- c-BN, O–vacancy defect pair (O_N–V_B), charge -1, spin 1/2, about Cs symmetry, nucleus: B with 4 N at 1.51 to 1.59 Å, 1.51 Å from the atom with the most spin: DD-PBE0 on HSE06 geometries isotropic ¹¹B hyperfine coupling constant -18.0 MHz, ¹¹B anisotropic hyperfine constant b (A∥ = a + 2b) 2.57 MHz, boron-11 quadrupole coupling constant (QCC) 0.48 MHz, site spin magnetisation (Voronoi-cell integration) -0.008 electrons